First-principles data

Crystal; Space group; Case; Functional; Remark; Principal ¹¹⁵In hyperfine coupling constant of smallest magnitude [MHz]; ¹¹⁵In A-tensor principal component (middle in magnitude) [MHz]; A(¹¹⁵In) principal value (largest in magnitude) [MHz]
bixbyite In2O3; -; Al_In–Al_In pair, charge +1, spin 1/2, on the In site with 6 O at a mean 2.18 Å and the In site with 6 O at a mean 2.19 Å, about C1 symmetry, nucleus: In with 6 O at 2.17 to 2.22 Å, 3.88 Å from the atom with the most spin; hybrid DFT (HSE06); the isotropic part lacks core polarization; -45.2; -50.8; -51.2
zinc-blende InP; F-43m, No. 216; Pt_In, charge +1, spin 1, about Cs symmetry, nucleus: In with 4 P at 2.55 to 2.60 Å, 4.13 Å from the atom with the most spin, mean of 2 alike; hybrid DFT (HSE06); "the ground state is unsure; rough, as it's sensitive to the k-mesh; the isotropic part lacks core polarization"; 38.0; 39.0; 56.5